Simulation summary

[TPSS] Fe₂PtPd [No. 139], neutral platinum monovacancy (V_Pt), vs. pure elements, 32 atoms/cell (remark: doubtful: it includes the strain energy of another functional's geometry): E_f = 2.66 eV
[DFT (LDA)] NaSnP [No. 186], neutral sodium monovacancy (V_Na), vs. pure elements, 24 atoms/cell (remark: doubtful): E_f = 1.58 eV
[DFT-PBEsol] ordered W₀.₅Mo₀.₅N [No. 156], neutral nitrogen monovacancy (V_N) (next to 3 Mo and 1 W), vs. pure elements, 36 atoms/cell (remark: doubtful): E_f = 1.64 eV
[PET-MAD-S 1.6+D3(BJ) (machine-learned potential)] chalcopyrite CuGaSe₂, neutral selenium monovacancy (V_Se), vs. pure elements, 32 atoms/cell: E_f = 2.88 eV
[DFT-PBEsol] Cu₂ScAlO₄ [No. 10], neutral aluminum monovacancy (V_Al), vs. pure elements, 32 atoms/cell: E_f = 8.44 eV
[PBE+D3(BJ)] InGa3Se4 [P21/m], neutral Ga vacancy (site 2 of 3), 32-atom cell, from the pure elements: E_f = 2.76 eV
[DFT-PBE] InGa₅As₂Sb₄ [No. 1], neutral antimony interstitial (Sbᵢ), vs. pure elements, 24 atoms/cell (remark: doubtful): E_f = 2.46 eV
[DFT-PBEsol] In4Ga3AlN8 [Cm], neutral N vacancy (site 2 of 8), 32-atom cell, from the pure elements: E_f = 1.27 eV